Calculated properties

At the r²SCAN+rVV10 level, Rb2HfS4 [Pbca] shows a formation energy of -1.52 eV atom⁻¹.
According to r²SCAN+U, HfVBr6 [R3] has a formation energy of -1.47 eV atom⁻¹.
At the G0W0 from r²SCAN level, CoGa₃ [P4₂/mnm] shows a τ_e at 2 eV (G₀W₀) of 7.3 fs, an inelastic mean free path (IMFP) of 2 eV electrons from G₀W₀ of 5.1 nm, an inelastic mean free path (IMFP) of 5 eV electrons from G₀W₀ of 2.2 nm, a G0W0 quasiparticle lifetime of holes 2 eV below the Fermi level of 7.4 fs and a hole λ_inel (2 eV, G₀W₀) of 0.7 nm.
According to DFT-HSE06, ZnScGaO₄ [R3m] has a theoretical smallest valence-to-conduction band separation at the same k-point of 4.21 eV.
At the DFT-r2SCAN level, Ba2CuOsO6 [I4/mmm] shows a net spin moment of 0.26 μB per atom.
At the r²SCAN+D4 level, Bi₁₀Se₃ [R3̄m] (remark: without scattering by electrons; metallic, and in good metals electrons carry most of the heat; the lattice part leaves out scattering by electrons, so may be too high) shows a κ_L (avg., isotopically pure, 300 K, r2SCAN-BTE) of 1.24 W/(m K).
According to DFT-HSE06, Sr₅W₃O₁₄ [Cc] has a volume per atom of 14.4 A^3/atom.
At the Boltzmann equation in r²SCAN+U, with Mn's mass set to 24 level, manganese titanate [R3c] (temperature: 300, mass of: Mn, mass: 24.0) shows a r2SCAN+U BTE mode-averaged phonon linewidth normalized by frequency at 300 K with mass substitution on one element of 1.90 %, a κ_C/(κ_P + κ_C) at T = 300 K (phonon BTE, r2SCAN+U, mass substitution on one element) of 7.00 %, a relative contribution of four-phonon processes to the scattering of heat-carrying modes at 300 K, from the r²SCAN+U Boltzmann transport equation with the atomic mass of one element modified of 5.0 % and a phonon MFP at 50% κ_L accumulation at 300 K from the r2SCAN+U BTE with the atomic mass of one element modified of 25.6 nm.
According to DFT-r2SCAN, SrMgAg₂ [Pnma] has a volume per atom of 25.5 A^3/atom.
At the r²SCAN+DMFT at 600 K with a fixed double counting level, MnNi₃Ge₂ [P2₁/m] (double counting: fixed, bands: r2scan, kelvin: 600) shows a sensitivity of the electrical resistivity to a factor-of-ten decrease in the assumed scattering rate of 5 %, a DMFT power factor in the paramagnetic state at 600 K of 0.0 μW/(cm K²) and a κ_el (DMFT, PM phase, T = 600 K) of 9.9 W/(m K).
According to DFT-HSE06, V7(PO4)6 [P-1] has a theoretical electronic band gap of 0.06 eV.
At the r²SCAN with independent particles and HSE06's gap, at 589 nm level, ScGaO₃ [C2/m] (gap: HSE06, wavelength: 589, thickness: 500) shows a n at 589 nm (for ħω < direct E_g) of 1.92 and a birefringence Δn at 589 nm for a photon energy below the direct gap of 0.069.
At the Eliashberg theory (on r²SCAN's linear response, with PBEsol's spin-orbit correction) level, hafnium monoboride [Cmcm] (spin-orbit: if heavy) shows a r2SCAN-based isotropic Migdal–Eliashberg critical temperature corrected for spin-orbit interaction where applicable of 0.2 K, an anisotropic Migdal–Eliashberg critical temperature T_c (r²SCAN, SOC-corrected where applicable) of 0.2 K, a λ_e-ph of 0.36, a logarithmic average phonon frequency ω_log of 25.4 meV, a r2SCAN electronic specific heat coefficient γ, including any spin-orbit correction of 2.48 mJ/(mol K²) and a clean-limit London penetration depth (r2SCAN, with any spin-orbit correction) of 45 nm.
According to r²SCAN+rVV10, Pr₄BiTe₃ [I4/mmm] has a formation energy of -1.60 eV atom⁻¹.
At the DFT-r2SCAN level, Zr3ZnC [Cmcm] shows a net spin moment of 0.00 μB per atom.
At the DFT-r2SCAN level, cadmium tin phosphide chalcopyrite shows a rigidity modulus of 31 GPa and a Young's modulus E of 81 GPa.